First-principles data

(110) slab in vacuum with 10 cation layers cleaved from bulk rock-salt ZnO (space group Fm-3m), cell: 2×2, cell area: 51 Å², H2O uptake: 5 per face per cell / r2SCAN+rVV10 (remark: not checked against measurements) / average M–OH bond length for surface OH coordinated to 2 cations 2.01 Å / average q_Bader of surface OH bound to 2 cations -0.68 e / average M–OH bond length for surface OH coordinated to 4 cations 2.14 Å / average q_Bader of surface OH bound to 4 cations -0.68 e / average Bader charge q of non-cation-bound H2O at the surface -0.02 e